First-principles data

Task: estimate the r²SCAN result for In$_{6}$WO$_{12}$ (R$\bar{3}$, #148) (temperature: 300).
Answer: lattice thermal conductivity along c at 300 K by the Boltzmann equation in r2SCAN 4.01 W/(m K)

Task: estimate the HSE06 result for monoclinic barium niobium fluoride BaNbF7 (P2_1/m).
Answer: calculated band gap 6.95 eV